amorphous SiO2 with 4.1 OH per nm², etch step (*O)3SiCl + HF(g) → (*O)2SiClF + *OH (HF breaking the Si-O back bond), at the Si that starts bonded to O at 1.61, O at 1.63, O at 1.64 and Cl at 2.01 Å, whose 1.64 Å bond breaks, 1.45 nm² cell | r2SCAN+rVV10 (remark: one patch of a glass that a learned potential made; one site of one small amorphous model; the surface is metastable, as it has a lower form) | position of the slab's highest filled level prior to reaction, with the vacuum level set to zero: -7.85 eV | energy of the lowest unoccupied state of the initial slab, referenced to vacuum: -1.73 eV | change in outward dipole moment per cell from the initial surface to the transition state: -0.23 e Å
(2×1)-reconstructed Si(100) surface with each dimer atom capped by a single Cl, etch step (*O)(*Si)(*SiCl)SiCl + Cl2(g) → (*O)(*Si)SiCl2 + *SiCl2 (Cl2 breaking the Si-Si dimer bond; O inserted in one of its back bonds), 1.18 nm² supercell | r2SCAN+rVV10 (remark: its k-points omit Γ, so the gap may be too wide) | position of the slab's highest filled level prior to reaction, with the vacuum level set to zero: -6.27 eV | energy of the lowest unoccupied state of the initial slab, referenced to vacuum: -4.56 eV
(0001) surface of β-Si3N4 terminated by NH2 (6.0 nm⁻²) and NH (6.0 nm⁻²), etch step (*N)2SiF2 + HCOOH(g) → (*N)SiF2(OCHO) + *NH (HCOOH breaking the Si-N back bond; once the site has reacted with 1 HF; the site also has a dative bond to *NH2), 1.50 nm² supercell | r2SCAN+rVV10 | position of the slab's highest filled level prior to reaction, with the vacuum level set to zero: -4.59 eV | energy of the lowest unoccupied state of the initial slab, referenced to vacuum: -0.72 eV | change in outward dipole moment per cell from the initial surface to the transition state: -0.11 e Å